Relaxed structures from a DFT study of these cases:
- a Ga vacancy with added 3 H near the interface of Al2O3 on GaN(0001)
- a Ga vacancy near the interface of Al2O3 on GaN(0001)

They can include metastable forms and reference structures, such as a clean host or a free molecule. Learned potentials proposed many of the starting structures, and made any amorphous part.

A periodic cell (Al52Ga74H7N75O79, charge +4), relaxed in r2SCAN:
287
Lattice="11.4785 0 0 -0.4415 11.47 0 -0.3313 -0.3754 23.6772" pbc="T T T"
N 7.895 5.484 0.046
N 0.836 10.064 0.043
N 8.772 2.45 0.114
N 2.554 4.004 0.08
N 0.37 1.684 0.186
N 10.985 4.778 0.159
N 4.78 6.261 0.167
N 7.014 8.543 0.172
N 3.974 9.372 0.245
N 6.579 0.175 0.256
N 1.722 7.06 0.263
N 10.079 7.83 0.305
N 9.191 10.885 0.266
Ga 5.2 1.486 0.696
Ga 2.187 2.194 0.71
Ga 7.384 3.73 0.69
Ga 10.505 2.998 0.788
Ga 4.34 4.471 0.756
Ga 1.26 5.246 0.823
Ga 9.604 5.999 0.832
Ga 6.586 6.745 0.788
Ga 3.518 7.572 0.836
Ga 2.603 10.633 0.778
Ga 10.996 11.339 0.786
Ga 8.337 0.732 0.87
Ga 0.375 8.338 0.856
Ga 8.725 9.085 0.906
Ga 5.737 9.832 0.875
N 5.203 1.464 2.672
N 2.13 2.22 2.673
N 10.52 2.988 2.729
N 7.411 3.744 2.676
N 4.324 4.508 2.71
N 6.548 6.805 2.741
N 2.559 10.643 2.722
N 10.973 11.389 2.732
N 8.313 0.708 2.788
N 1.248 5.285 2.755
N 9.629 6.037 2.771
N 3.455 7.581 2.767
N 0.373 8.348 2.784
N 8.748 9.109 2.824
N 5.678 9.873 2.796
Ga 3.447 0.962 3.348
Ga 5.653 3.239 3.336
Ga 6.528 0.211 3.373
Ga 0.371 1.715 3.355
Ga 8.744 2.505 3.371
Ga 2.566 3.996 3.359
Ga 10.962 4.767 3.385
Ga 7.854 5.516 3.362
Ga 4.777 6.29 3.36
Ga 1.693 7.065 3.406
Ga 10.08 7.825 3.409
Ga 6.982 8.584 3.42
Ga 3.888 9.376 3.376
Ga 0.811 10.133 3.406
Ga 9.201 10.903 3.405
N 6.517 0.224 5.32
N 3.42 0.975 5.309
N 0.349 1.731 5.318
N 8.74 2.509 5.328
N 5.639 3.266 5.294
N 2.541 4.022 5.317
N 10.948 4.784 5.338
N 7.851 5.552 5.313
N 4.758 6.325 5.312
N 3.86 9.396 5.328
N 1.666 7.084 5.358
N 10.073 7.848 5.372
N 6.972 8.624 5.368
N 0.785 10.146 5.357
N 9.186 10.915 5.359
Ga 8.285 0.723 5.942
Ga 5.182 1.491 5.932
Ga 7.4 3.775 5.933
Ga 4.309 4.54 5.921
Ga 9.613 6.051 5.942
Ga 6.525 6.825 5.934
Ga 3.438 7.607 5.946
Ga 5.625 9.913 5.936
Ga 11.391 -0.039 5.975
Ga 2.104 2.248 5.963
Ga 10.508 3.005 5.962
Ga 1.227 5.298 5.973
Ga 0.359 8.367 5.994
Ga 8.746 9.13 5.978
Ga 2.544 10.673 5.969
N -0.095 -0.024 7.948
N 8.272 0.728 7.905
N 5.153 1.508 7.884
N 2.079 2.271 7.936
N 10.498 3.019 7.937
N 7.389 3.797 7.889
N 4.287 4.568 7.873
N 1.201 5.322 7.947
N 9.599 6.062 7.909
N 6.521 6.856 7.884
N 3.423 7.633 7.902
N 5.593 9.942 7.889
N 2.508 10.694 7.944
N 0.358 8.393 7.995
N 8.749 9.142 7.971
Ga 6.485 0.257 8.508
Ga 8.71 2.518 8.496
Ga 5.608 3.291 8.471
Ga 2.544 4.054 8.54
Ga 7.825 5.58 8.511
Ga 4.751 6.35 8.478
Ga 10.074 7.821 8.504
Ga 6.919 8.662 8.453
Ga 3.834 9.42 8.523
Ga 9.178 10.962 8.536
Ga 3.404 1.008 8.558
Ga 0.332 1.749 8.59
Ga 10.911 4.809 8.553
Ga 1.687 7.099 8.563
Ga 0.764 10.187 8.588
N 8.689 2.549 10.445
N 5.59 3.317 10.407
N 4.757 6.378 10.415
N 6.835 8.733 10.388
N 6.445 0.309 10.465
N 3.369 1.036 10.532
N 2.555 4.071 10.52
N 7.791 5.616 10.489
N 1.755 7.041 10.527
N 3.761 9.462 10.501
N 9.184 11.024 10.518
N 0.305 1.768 10.595
N 10.876 4.837 10.566
N 9.98 8.041 10.573
O 0.775 10.422 10.582
H 0.944 7.637 10.873
Ga 8.546 9.296 10.945
Ga 7.328 3.787 11.017
Ga 4.342 4.614 11.038
Ga 6.473 6.934 11.043
Ga 5.545 10.008 11.027
Ga 8.206 0.79 11.11
Ga 5.128 1.586 11.123
Ga 10.418 3.007 11.09
Ga 1.213 5.31 11.114
Ga 3.479 7.652 11.094
Ga 2.082 2.321 11.162
Ga 2.532 10.757 11.18
Ga 11.31 0.032 11.32
Ga 9.478 5.891 11.301
N 10.929 8.23 11.38
H 8.246 0.64 12.65
O 7.252 3.375 12.834
O 6.565 7.391 12.825
O 8.656 9.242 12.842
O 4.842 1.799 12.947
O 4.754 4.712 12.905
O 0.985 5.149 12.948
O 3.897 7.564 12.898
O 5.409 10.055 12.889
O 1.761 2.573 13.001
O 10.282 2.979 13.032
O 8.995 6.196 13.062
O 2.538 10.908 13.148
H 8.147 9.998 13.166
O -0.013 0.136 13.476
Al 8.116 7.712 13.648
Al 5.566 3.237 13.722
Al 0.342 3.645 13.731
H 1.159 8.34 13.696
Al 8.616 2.835 13.844
Al 5.32 8.4 13.819
Al 4.148 6.08 13.851
Al 4.225 10.914 13.906
O 0.433 7.837 14.085
Al 1.613 -0.175 14.25
Al 2.713 2.598 14.489
Al 0.926 6.148 14.45
O 8.593 1.219 14.695
Al 10.199 0.398 14.846
O 10.96 5.097 14.819
Al 9.21 5.684 14.844
O 2.667 6.021 14.77
O 6.982 8.586 14.879
O 4.133 3.499 15.039
O 5.144 6.866 15.044
O 9.457 7.548 15.027
O 4.282 9.451 14.966
O 8.882 3.954 15.127
Al 10.735 8.858 15.122
O 5.22 0.565 15.15
O 6.634 2.866 15.178
O 1.25 3.322 15.31
O 9.458 10.17 15.271
O 2.268 1.066 15.358
O 0.769 10.018 15.402
Al 6.926 1.093 15.551
O 7.531 5.845 15.732
Al 7.955 9.567 16.003
Al 6.53 7.254 16.141
O 10.849 1.324 16.227
Al 7.455 4.08 16.293
O 0.897 6.198 16.447
O 7.013 10.947 16.396
Al 2.607 6.418 16.49
Al 1.033 1.979 16.611
Al -0.223 4.907 16.596
Al 4.139 9.138 16.662
Al 4.624 0.857 16.803
Al 4.384 3.888 16.767
O 2.629 8.176 16.784
O -0.481 8.516 16.894
Al 1.154 9.193 16.951
O 9.761 5.761 17.192
O 8.007 8.233 17.153
O 6.257 1.431 17.273
O 5.364 8.011 17.344
O 3.793 2.321 17.386
O 5.976 4.395 17.397
Al 9.601 7.522 17.37
O -0.007 3.407 17.491
O 3.313 5.154 17.463
O 3.97 10.71 17.507
Al 9.923 2.214 17.638
O 8.641 3.484 17.629
Al 7.282 0.258 17.991
O 8.863 0.884 18.221
O 1.517 1.318 18.205
O 1.57 9.787 18.553
Al 9.094 4.84 18.691
O 9.94 7.557 19.126
Al 5.135 7.651 19.077
Al 3.359 2.316 19.153
Al 5.922 4.606 19.238
O 5.964 10.825 19.222
Al 1.558 -0.084 19.295
O 2.132 3.663 19.343
O 10.58 2.109 19.372
Al 0.321 3.397 19.431
O 10.749 4.936 19.443
Al 2.962 5.293 19.384
O 4.692 5.992 19.421
O 1.677 6.638 19.37
O 3.812 8.794 19.401
O 8.645 10.13 19.424
Al 4.161 10.625 19.428
O -0.603 10.904 19.425
Al 9.884 0.45 19.624
O 3.466 0.558 19.621
O 7.618 5.059 19.647
O 4.839 3.262 19.703
Al 2.042 8.405 19.735
Al 10.19 9.262 19.764
Al -0.134 6.648 19.896
O 6.568 8.069 19.926
Al 7.082 9.691 19.923
O 0.28 8.517 20.362
O 1.699 -0.332 21.177
O 9.279 0.624 21.337
O 6.776 2.097 21.304
O 0.539 3.562 21.319
O 3.06 5.133 21.288
O 4.086 10.613 21.352
O 3.403 2.279 21.488
O 5.849 4.774 21.5
O 2.262 8.574 21.536
Al 5.291 2.939 21.593
O 9.011 3.829 21.575
O 10.798 6.266 21.582
O 9.829 9.189 21.609
Al 3.254 0.446 21.717
Al 7.642 5.086 21.701
O 8.039 6.862 21.707
O 4.913 7.618 21.747
O 7.14 9.777 21.68
Al 8.371 2.121 21.916
Al 2.246 3.639 21.887
Al 6.682 8.036 21.924
Al 0.762 9.539 21.864
Al 10.638 4.479 21.979
Al 4.508 5.887 21.99
Al 3.834 9.008 22.097
Al 8.685 10.491 22.139
Al 9.627 7.466 22.175
H 0.017 1.299 22.841
H 6.278 -0.245 22.913
H 1.396 6.708 22.92
N 5.287 2.863 23.631
N 3.138 0.513 23.659

A periodic cell (Al52Ga74H7N75O79, charge +6), relaxed in r2SCAN:
287
Lattice="11.4785 0 0 -0.4415 11.47 0 -0.3313 -0.3754 23.6772" pbc="T T T"
N 0.834 10.072 0.047
N 8.768 2.461 0.11
N 2.549 4.013 0.084
N 7.892 5.492 0.051
N 0.365 1.696 0.184
N 10.978 4.786 0.175
N 4.777 6.271 0.162
N 7.011 8.555 0.176
N 3.973 9.381 0.246
N 6.571 0.187 0.255
N 1.717 7.071 0.271
N 10.076 7.837 0.311
N 9.185 10.896 0.269
Ga 5.194 1.497 0.694
Ga 2.183 2.203 0.706
Ga 7.378 3.737 0.685
Ga 10.497 3.003 0.788
Ga 4.335 4.481 0.752
Ga 1.258 5.254 0.821
Ga 9.596 6.01 0.836
Ga 6.58 6.755 0.779
Ga 3.517 7.583 0.829
Ga 2.602 10.643 0.773
Ga 10.993 11.352 0.774
Ga 8.328 0.746 0.859
Ga 0.37 8.349 0.858
Ga 8.722 9.096 0.904
Ga 5.732 9.847 0.869
N 5.194 1.476 2.677
N 2.12 2.232 2.675
N 10.507 2.997 2.734
N 7.401 3.755 2.679
N 4.315 4.519 2.713
N 6.537 6.813 2.739
N 2.553 10.655 2.722
N 10.966 11.406 2.725
N 8.298 0.725 2.783
N 1.24 5.294 2.757
N 9.619 6.05 2.789
N 3.45 7.593 2.767
N 0.362 8.359 2.799
N 8.739 9.121 2.838
N 5.665 9.889 2.795
Ga 3.439 0.974 3.34
Ga 0.364 1.729 3.348
Ga 5.642 3.25 3.33
Ga 7.836 5.524 3.35
Ga 6.517 0.224 3.366
Ga 8.73 2.518 3.367
Ga 2.559 4.005 3.353
Ga 10.957 4.773 3.372
Ga 4.768 6.3 3.353
Ga 1.692 7.07 3.388
Ga 10.069 7.837 3.404
Ga 6.957 8.593 3.397
Ga 3.878 9.388 3.368
Ga 0.805 10.156 3.384
Ga 9.192 10.931 3.376
N 6.502 0.236 5.324
N 3.407 0.989 5.309
N 0.337 1.747 5.322
N 8.722 2.526 5.336
N 5.623 3.276 5.298
N 2.527 4.036 5.32
N 10.94 4.791 5.338
N 7.828 5.559 5.315
N 4.75 6.335 5.317
N 3.842 9.409 5.332
N 0.775 10.175 5.345
N 9.171 10.957 5.34
N 1.665 7.087 5.352
N 10.054 7.866 5.431
N 6.933 8.635 5.354
Ga 8.261 0.746 5.94
Ga 5.166 1.502 5.925
Ga 7.377 3.783 5.933
Ga 4.294 4.55 5.912
Ga 9.589 6.024 5.9
Ga 6.512 6.836 5.929
Ga 3.434 7.616 5.934
Ga 0.393 8.396 5.924
Ga 8.684 9.193 5.89
Ga 5.601 9.932 5.934
Ga 11.376 -0.02 5.958
Ga 2.093 2.262 5.955
Ga 10.492 3.012 5.953
Ga 1.215 5.306 5.968
Ga 2.534 10.693 5.958
N 11.361 -0.012 7.946
N 8.243 0.74 7.922
N 5.13 1.514 7.885
N 2.065 2.287 7.938
N 10.475 3.039 7.938
N 7.367 3.81 7.903
N 4.27 4.58 7.872
N 9.581 6.079 7.924
N 6.519 6.871 7.897
N 3.403 7.638 7.902
N 8.693 9.203 7.91
N 5.575 9.954 7.907
N 2.487 10.702 7.947
N 1.176 5.339 7.961
Ga 10.025 7.894 8.043
N 0.353 8.417 7.978
Ga 6.904 8.678 8.439
Ga 6.451 0.276 8.525
Ga 8.692 2.531 8.491
Ga 5.579 3.294 8.464
Ga 2.528 4.069 8.537
Ga 7.81 5.586 8.524
Ga 4.739 6.356 8.462
Ga 1.67 7.107 8.545
Ga 3.811 9.424 8.511
Ga 9.158 10.987 8.524
Ga 3.384 1.017 8.553
Ga 0.315 1.767 8.564
Ga 10.893 4.818 8.568
Ga 0.745 10.212 8.576
N 5.534 3.298 10.406
N 4.771 6.377 10.398
N 6.851 8.73 10.402
N 6.39 0.329 10.51
N 3.321 1.018 10.533
N 8.674 2.552 10.45
N 2.531 4.104 10.521
N 7.783 5.578 10.514
N 1.762 7.061 10.549
N 10.296 8.225 10.501
N 3.737 9.446 10.493
N 9.195 11.047 10.532
N 0.3 1.754 10.563
N 10.857 4.794 10.59
O 0.735 10.348 10.622
H 1.184 7.822 10.887
Ga 7.262 3.743 11.002
Ga 4.322 4.626 11.047
Ga 6.479 6.901 11.05
Ga 5.482 10.019 11.042
Ga 8.151 0.844 11.141
Ga 2.062 2.339 11.144
Ga 10.421 2.948 11.109
Ga 3.527 7.638 11.107
Ga 8.319 9.551 11.112
Ga 5.032 1.609 11.181
Ga 1.185 5.314 11.152
Ga 2.505 10.737 11.184
Ga -0.139 0.061 11.336
N 10.646 7.593 11.331
Ga 9.385 5.553 11.49
H 8.235 0.563 12.655
O 7.222 3.328 12.818
O 6.608 7.378 12.804
O 8.865 8.994 12.79
O 4.786 4.781 12.883
O 3.917 7.555 12.907
O 5.395 10.006 12.897
O 4.565 2.025 12.98
O 1.716 2.546 12.962
O 10.268 2.985 13.044
O 0.962 5.15 12.971
O 2.548 10.833 13.142
O 8.948 6.014 13.184
O 0.002 0.094 13.42
H 9.064 9.709 13.431
Al 5.551 3.318 13.749
Al 8.128 7.578 13.697
Al 0.372 3.614 13.774
Al 5.362 8.348 13.836
Al 8.586 2.845 13.881
Al 4.129 6.072 13.886
H 1.28 8.337 13.893
O 0.455 7.851 14.044
Al 4.2 10.78 13.96
Al 1.634 -0.194 14.24
Al 2.861 2.539 14.341
Al 0.909 6.138 14.48
O 8.604 1.201 14.661
Al 10.213 0.413 14.815
O 2.648 6.071 14.794
O 10.995 5.035 14.883
O 7.015 8.533 14.861
O 4.16 3.591 15.034
Al 9.244 5.631 15.011
O 5.18 6.831 15.037
O 9.504 7.507 15.022
O 4.314 9.371 15.011
O 5.231 0.543 15.07
O 6.657 2.849 15.147
Al 10.77 8.822 15.149
O 9.451 10.133 15.108
O 8.893 3.904 15.197
O 2.37 1.03 15.293
O 1.375 3.277 15.267
O 0.772 10.008 15.399
Al 6.935 1.062 15.509
O 7.533 5.817 15.771
Al 7.962 9.551 15.96
O 10.905 1.312 16.174
Al 6.534 7.228 16.171
Al 7.442 4.035 16.337
O 7.038 10.933 16.357
O 0.876 6.25 16.469
Al 2.591 6.442 16.523
Al 1.11 1.986 16.565
Al 4.618 0.859 16.745
Al -0.194 4.926 16.673
Al 4.145 9.124 16.721
Al 4.367 3.913 16.773
O 2.617 8.196 16.804
O -0.497 8.56 16.918
Al 1.155 9.224 16.982
O 8.025 8.242 17.132
O 6.266 1.41 17.212
O 9.746 5.772 17.156
O 3.801 2.324 17.35
O 5.969 4.378 17.411
Al 9.604 7.536 17.408
O 5.371 7.981 17.36
O 0.031 3.386 17.462
O 3.299 5.171 17.476
O 3.974 10.727 17.487
Al 9.963 2.212 17.615
O 8.656 3.473 17.662
Al 7.302 0.256 17.958
O 8.896 0.871 18.171
O 1.548 1.298 18.161
O 1.581 9.801 18.574
Al 9.091 4.836 18.708
Al 3.363 2.313 19.119
Al 5.144 7.649 19.106
O 9.943 7.555 19.143
O 5.974 10.84 19.197
Al 1.563 -0.068 19.3
O 2.137 3.655 19.338
Al 5.918 4.603 19.258
O 10.599 2.108 19.354
Al 0.331 3.399 19.433
O 10.781 4.954 19.378
Al 2.963 5.292 19.398
O 4.693 5.992 19.435
O 1.687 6.647 19.373
O 3.824 8.811 19.379
O 8.65 10.137 19.42
Al 4.171 10.648 19.426
O -0.596 10.91 19.425
Al 9.888 0.454 19.61
O 3.469 0.572 19.624
O 7.616 5.073 19.648
O 4.828 3.258 19.697
Al 2.053 8.414 19.742
Al 10.193 9.272 19.779
Al -0.119 6.655 19.907
O 6.585 8.084 19.927
Al 7.083 9.712 19.926
O 0.284 8.519 20.371
O 1.701 -0.319 21.182
O 9.279 0.635 21.326
O 6.771 2.107 21.303
O 0.534 3.578 21.315
O 3.055 5.137 21.292
O 4.094 10.625 21.348
O 3.41 2.288 21.511
O 5.847 4.774 21.494
O 2.273 8.588 21.536
Al 5.281 2.938 21.595
O 9.015 3.838 21.566
O 10.788 6.256 21.576
O 9.824 9.194 21.614
Al 3.258 0.458 21.719
Al 7.64 5.093 21.702
O 8.036 6.868 21.714
O 4.917 7.629 21.737
O 7.136 9.794 21.683
Al 8.368 2.128 21.908
Al 2.246 3.641 21.89
Al 6.687 8.05 21.922
Al 0.772 9.551 21.867
Al 10.636 4.479 22.001
Al 4.508 5.894 21.982
Al 3.843 9.023 22.098
Al 8.684 10.504 22.138
Al 9.626 7.469 22.176
H 0.012 1.315 22.84
H 6.269 -0.231 22.911
H 1.389 6.719 22.928
N 5.284 2.873 23.638
N 3.134 0.521 23.664

A periodic cell (Al52Ga74H7N75O79, charge +4, net moment 2 μB), relaxed in r2SCAN:
287
Lattice="11.4785 0 0 -0.4415 11.47 0 -0.3313 -0.3754 23.6772" pbc="T T T"
N 7.891 5.49 0.042
N 0.833 10.073 0.037
N 8.769 2.459 0.108
N 2.549 4.012 0.086
N 0.367 1.696 0.184
N 10.981 4.786 0.16
N 4.777 6.269 0.161
N 7.009 8.553 0.168
N 3.971 9.379 0.242
N 6.572 0.185 0.253
N 1.719 7.068 0.262
N 10.076 7.838 0.299
N 9.187 10.896 0.256
Ga 5.195 1.495 0.7
Ga 2.184 2.201 0.714
Ga 7.38 3.739 0.691
Ga 10.5 3.007 0.79
Ga 4.336 4.48 0.759
Ga 1.256 5.254 0.825
Ga 9.598 6.009 0.83
Ga 6.582 6.753 0.785
Ga 3.517 7.58 0.835
Ga 2.6 10.64 0.778
Ga 10.993 11.35 0.778
Ga 8.331 0.742 0.862
Ga 0.372 8.348 0.852
Ga 8.722 9.096 0.899
Ga 5.732 9.843 0.872
N 5.197 1.477 2.676
N 2.125 2.233 2.677
N 10.512 3.001 2.731
N 7.405 3.758 2.677
N 4.319 4.521 2.714
N 6.542 6.815 2.738
N 2.555 10.655 2.721
N 10.969 11.405 2.722
N 8.303 0.724 2.78
N 1.242 5.296 2.756
N 9.623 6.049 2.768
N 3.452 7.593 2.767
N 0.368 8.361 2.78
N 8.741 9.124 2.819
N 5.669 9.888 2.793
Ga 5.648 3.252 3.341
Ga 6.522 0.224 3.374
Ga 3.442 0.974 3.352
Ga 0.365 1.728 3.356
Ga 8.734 2.519 3.374
Ga 2.561 4.009 3.363
Ga 10.954 4.781 3.387
Ga 7.849 5.529 3.366
Ga 4.774 6.303 3.365
Ga 1.689 7.076 3.401
Ga 10.073 7.838 3.403
Ga 6.97 8.596 3.412
Ga 3.882 9.388 3.379
Ga 0.805 10.149 3.397
Ga 9.194 10.924 3.391
N 6.507 0.239 5.322
N 3.415 0.99 5.314
N 0.342 1.749 5.319
N 8.727 2.527 5.331
N 5.634 3.281 5.301
N 2.535 4.04 5.322
N 10.939 4.802 5.34
N 7.847 5.569 5.318
N 4.756 6.341 5.32
N 3.851 9.412 5.333
N 0.778 10.168 5.346
N 9.176 10.949 5.341
N 1.663 7.095 5.352
N 10.062 7.868 5.367
N 6.951 8.639 5.356
Ga 8.271 0.744 5.95
Ga 5.176 1.507 5.94
Ga 7.393 3.796 5.948
Ga 4.304 4.554 5.927
Ga 6.525 6.842 5.944
Ga 3.432 7.62 5.948
Ga 8.723 9.167 5.938
Ga 5.616 9.931 5.945
Ga 11.381 -0.023 5.968
Ga 2.097 2.265 5.965
Ga 10.495 3.021 5.962
Ga 1.217 5.313 5.979
Ga 9.608 6.069 5.951
Ga 0.36 8.387 5.969
Ga 2.535 10.688 5.972
N -0.108 -0.012 7.945
N 8.245 0.752 7.918
N 5.142 1.527 7.894
N 2.073 2.29 7.939
N 10.48 3.035 7.93
N 7.381 3.823 7.907
N 4.284 4.585 7.88
N 9.604 6.098 7.924
N 6.529 6.876 7.899
N 3.411 7.644 7.907
N 8.711 9.204 7.9
N 5.582 9.964 7.905
N 1.188 5.339 7.957
N 0.358 8.414 7.958
N 2.496 10.707 7.952
Ga 10.039 7.905 8.402
Ga 6.461 0.281 8.544
Ga 8.698 2.537 8.512
Ga 5.601 3.307 8.489
Ga 2.537 4.076 8.545
Ga 7.84 5.602 8.549
Ga 4.751 6.368 8.475
Ga 6.921 8.689 8.455
Ga 3.825 9.431 8.527
Ga 9.158 10.991 8.53
Ga 3.394 1.021 8.56
Ga 0.318 1.767 8.571
Ga 10.896 4.817 8.58
Ga 1.665 7.119 8.556
Ga 0.748 10.194 8.586
N 9.953 8.174 10.336
N 5.57 3.321 10.43
N 4.77 6.398 10.409
N 6.871 8.756 10.4
N 6.396 0.339 10.524
N 3.343 1.035 10.536
N 8.67 2.547 10.46
N 2.549 4.104 10.523
N 7.819 5.6 10.529
N 1.747 7.065 10.548
N 3.767 9.463 10.504
N 9.168 11.069 10.527
N 0.305 1.753 10.563
N 10.876 4.741 10.572
O 0.762 10.374 10.605
H 1.04 7.72 10.887
Ga 7.316 3.791 11.032
Ga 4.337 4.64 11.046
Ga 6.504 6.932 11.029
Ga 8.567 9.348 10.956
Ga 5.55 10.011 11.048
Ga 8.175 0.81 11.144
Ga 2.062 2.341 11.133
Ga 10.413 2.959 11.102
Ga 1.17 5.313 11.122
Ga 3.502 7.657 11.106
Ga 5.055 1.626 11.185
N 10.481 7.467 11.249
Ga 2.525 10.747 11.173
Ga -0.155 0.045 11.284
Ga 9.507 5.798 11.436
H 8.243 0.634 12.675
O 7.223 3.322 12.845
O 6.595 7.39 12.802
O 8.86 9.03 12.804
O 4.787 4.789 12.891
O 3.906 7.569 12.911
O 5.398 10.014 12.906
O 4.553 2.041 12.998
O 1.725 2.532 12.958
O 0.974 5.136 12.958
O 10.288 2.951 13.054
O 2.55 10.847 13.143
O 8.892 6.001 13.201
H 8.842 9.825 13.353
O -0.002 0.106 13.452
Al 0.384 3.6 13.75
Al 8.14 7.599 13.663
Al 5.559 3.332 13.752
H 1.234 8.331 13.809
Al 5.368 8.354 13.82
Al 8.618 2.833 13.859
Al 4.124 6.085 13.877
Al 4.196 10.777 13.953
O 0.436 7.842 14.057
Al 1.629 -0.184 14.234
Al 2.885 2.531 14.317
Al 0.899 6.133 14.452
O 8.604 1.21 14.701
Al 10.219 0.411 14.825
O 2.639 6.071 14.784
O 10.979 5.037 14.861
O 7.018 8.527 14.867
O 4.149 3.604 15.037
Al 9.213 5.618 14.956
O 5.174 6.83 15.042
O 4.31 9.371 15.01
O 5.227 0.538 15.072
O 9.498 7.499 15.073
Al 10.754 8.836 15.128
O 6.619 2.852 15.182
O 8.883 3.888 15.196
O 9.448 10.149 15.172
O 2.38 1.034 15.301
O 1.368 3.275 15.26
O 0.779 10.014 15.395
Al 6.928 1.069 15.513
O 7.53 5.803 15.811
Al 7.958 9.548 15.97
O 10.909 1.311 16.194
Al 6.536 7.226 16.161
Al 7.439 4.028 16.34
O 7.015 10.922 16.363
O 0.871 6.23 16.47
Al 2.581 6.43 16.509
Al 1.116 1.989 16.554
Al -0.208 4.911 16.635
Al 4.607 0.852 16.736
Al 4.142 9.115 16.711
Al 4.369 3.912 16.766
O 2.618 8.182 16.811
O -0.489 8.558 16.908
Al 1.155 9.216 16.963
O 6.25 1.399 17.226
O 9.755 5.749 17.182
O 8.015 8.244 17.151
O 3.801 2.324 17.348
Al 9.605 7.521 17.348
O 5.963 4.367 17.428
O 5.369 7.979 17.36
O 0.028 3.393 17.468
O 3.3 5.171 17.476
O 3.967 10.719 17.487
Al 9.96 2.205 17.608
O 8.649 3.46 17.671
Al 7.293 0.246 17.955
O 8.885 0.866 18.174
O 1.558 1.309 18.166
O 1.58 9.8 18.563
Al 9.089 4.834 18.701
Al 3.352 2.307 19.106
Al 5.139 7.642 19.097
O 9.946 7.552 19.11
O 5.97 10.829 19.199
Al 1.561 -0.072 19.29
O 10.602 2.095 19.349
O 2.133 3.654 19.337
Al 5.913 4.593 19.26
Al 0.326 3.394 19.424
O 10.763 4.936 19.415
Al 2.959 5.289 19.391
O 4.688 5.987 19.44
O 1.68 6.641 19.374
O 3.82 8.803 19.383
O 8.648 10.133 19.419
Al 4.166 10.641 19.419
O -0.599 10.905 19.41
Al 9.884 0.448 19.603
O 3.469 0.568 19.626
O 4.819 3.251 19.705
O 7.613 5.063 19.654
Al 2.046 8.41 19.732
Al 10.192 9.261 19.751
Al -0.132 6.65 19.89
O 6.575 8.074 19.929
Al 7.082 9.698 19.917
O 0.28 8.518 20.357
O 1.696 -0.321 21.174
O 9.276 0.633 21.319
O 6.769 2.103 21.306
O 0.536 3.565 21.314
O 3.052 5.132 21.292
O 4.089 10.619 21.346
O 3.405 2.282 21.519
O 5.843 4.769 21.494
O 2.265 8.586 21.528
Al 5.276 2.933 21.598
O 9.012 3.832 21.567
O 10.79 6.263 21.57
O 9.827 9.192 21.599
Al 3.253 0.453 21.718
Al 7.638 5.089 21.698
O 8.036 6.867 21.707
O 4.91 7.624 21.738
O 7.137 9.787 21.674
Al 8.367 2.126 21.91
Al 2.244 3.636 21.893
Al 6.682 8.045 21.921
Al 0.761 9.548 21.857
Al 10.638 4.479 21.983
Al 4.504 5.89 21.983
Al 3.835 9.017 22.096
Al 8.685 10.499 22.128
Al 9.625 7.47 22.168
H 0.016 1.316 22.839
H 6.269 -0.233 22.909
H 1.395 6.713 22.92
N 5.284 2.871 23.638
N 3.134 0.518 23.663
